Computed values

* amorphous SiO2 surface carrying 4.1 × 10¹⁴ OH/cm², band of the symmetric C-H stretch of CH3 bonded to C (3 modes per cell) at the reacting site before the step O-H* + O-Hf(NEtMe)3* → (O)2Hf(NEtMe)2* + HNEtMe (earlier: Hf(NEtMe)4 binds at O-H and loses NEtMe as HNEtMe), cell covering 1.5 square nanometres: r²SCAN+rVV10 (remark: such values missed their lab check in r2SCAN+rVV10; one small patch, and a learned potential made the glass) harmonic vibrational frequency of the band's lowest mode 2986 cm⁻¹, position of the band's highest-lying mode in the harmonic approximation 3020 cm⁻¹, harmonic frequency ω seen with the IR field perpendicular to the surface plane 3017 cm⁻¹, harmonic IR band position for light polarized parallel to the surface 3000 cm⁻¹
* pristine Si(100) in the p(2×2) asymmetric-dimer structure, band of the umbrella of CH3 bonded to N (mixed with the antisymmetric deformation of CH3 bonded to Si; 2 modes per cell) at the reacting site after the step SiMe3(NMe2) → SiMe3* + NMe2*, cell covering 1.2 square nanometres: r²SCAN+rVV10 (remark: the product may have lower forms) harmonic vibrational frequency of the band's lowest mode 1427 cm⁻¹, position of the band's highest-lying mode in the harmonic approximation 1456 cm⁻¹